Computed values

| crystal | system | functional | remark | result |
|---|---|---|---|---|
| rutile TiO2 with 1 Ti replaced by In and 1 O by F in a supercell of 8 formula units | lowest arrangement found, stress-free, space group Cm, the ideal rutile cell's axes a ≤ b | r2SCAN+rVV10 | not checked against measurements; undoped rutile TiO2 comes out much too soft; includes local shifts around the defects | mean polar displacement of Ti along a 0.008 Å; mean polar displacement of Ti along b 0.008 Å; mean polar displacement of Ti along c 0.009 Å; ionic polarization from formal charges 2.8 μC/cm² |
| elementary step MoO(CH3)F3* + H* → MoOF3* + CH4* on Mo(110) | - | RPBE//rev-vdW-DF2 | only an estimate, as no saddle converged | activation barrier from the separately adsorbed reactants 1.31 eV |
| Cp(ads) → cyclo[CCHCHCHCH](ads) + H(ads) on NiSi(111) (Ni/Si termination) | - | optB88-vdW//rev-vdW-DF2 | not checked against measurements | reaction energy (each species adsorbed separately) 0.28 eV |
| indium monoantimonide | indium-site boron (BIn) | DD-RSH-CAM | this method missed its lab check | only stable charge 0.00 e |
| SiH2(NHtBu)2 adsorbed on hydroxylated anatase TiO2(001), with 4.7 terminal OH per nm² | coverage 0.39 per nm², reacted: its Si on 1 O, rearranged, and in the adsorbate 1 Si-H bond opened and 1 N-H bond formed | rev-vdW-DF2//r2SCAN+rVV10 | not checked against measurements; electrons probably enter the slab's conduction band, so it's sensitive to the cell and method; the real surface's reconstruction is left out; other products may be lower | reactive adsorption energy from the gas (negative if exothermic) -1.58 eV |
| gas-phase dissociative electron attachment e⁻ + Ru(NMe2)3 → Ru(NMe2)2 + NMe2⁻ | - | r2SCAN-D4//ωB97X-D3(BJ) | not checked against measurements | thermochemical threshold energy at 0 K 2.56 eV |
| non-crystalline SiO2 with 4.1 surface OH groups per square nanometer | reaction O-H* + RuO4 → O-RuO3(OH)* at a full inhibitor layer of octylphosphonic acid (bound by OctPO3H2 + OH* → PC8H18O3* + H2O; 4.1 per nm²), less one molecule per cell,, 1.45 nm² cell | r2SCAN+rVV10 | not checked against measurements; one patch of a glass that a learned potential made; the reference layer relaxed to a lower form; the slab has a lower form | reaction energy (from the separated reactants to the adsorbed products) 0.57 eV |
| amorphous ternary oxide containing gallium and zinc in a mole ratio of 1 to 1 | O atom (bonded to 2 Ga and 1 Zn; 2.95 Å from the defect) at an O vacancy holding two H (charge +2; as one H on metal and a hydroxyl; the missing O was bonded to 2 Ga and 2 Zn; nearest metals Ga at 1.8 Å, Zn at 2.6 Å, Zn at 2.9 Å, Ga at 3.0 Å and Zn at 3.1 Å) | r2SCAN | such values missed their lab check; a learned potential made the glass | quadrupole coupling C_Q of ¹⁷O 5.38 MHz; field-gradient asymmetry η 0.65 |